{"compound": "ordered HgAs1.25P0.75", "space_group": "P1", "method": "PBEsol", "aggregate shear-wave velocity V_S [km/s]": 1.897, "Debye temperature Θ_D from the average sound velocity [K]": 214.7}
{"compound": "GeTe8Ti3", "space_group": "P2", "method": "PBEsol", "aggregate shear-wave velocity V_S [km/s]": 1.851, "Debye temperature Θ_D from the average sound velocity [K]": 206.6}
{"compound": "FeLa2MgO6", "space_group": "R-3", "method": "PBEsol", "aggregate shear-wave velocity V_S [km/s]": 3.051, "Debye temperature Θ_D from the average sound velocity [K]": 454.5}
{"compound": "In4NPSb2", "space_group": "Amm2", "method": "PBEsol", "aggregate shear-wave velocity V_S [km/s]": 1.472, "Debye temperature Θ_D from the average sound velocity [K]": 166.2}
{"compound": "ordered TaSi0.5Ge0.5", "space_group": "P2/m", "method": "PBEsol", "aggregate shear-wave velocity V_S [km/s]": 2.588, "Debye temperature Θ_D from the average sound velocity [K]": 342.5}
{"compound": "CsKO3Pb2", "space_group": "C2", "method": "MACE-MPA-0 (machine-learned potential)", "aggregate shear-wave velocity V_S [km/s]": 1.328, "Debye temperature Θ_D from the average sound velocity [K]": 148.0}
{"compound": "AgAlGeSe3S", "space_group": "P1", "method": "MACE-MPA-0 (machine-learned potential)", "aggregate shear-wave velocity V_S [km/s]": 1.837, "Debye temperature Θ_D from the average sound velocity [K]": 207.6}
{"compound": "BiIn2O6Sb", "space_group": "R3", "method": "r2SCAN", "aggregate shear-wave velocity V_S [km/s]": 2.020, "Debye temperature Θ_D from the average sound velocity [K]": 270.2}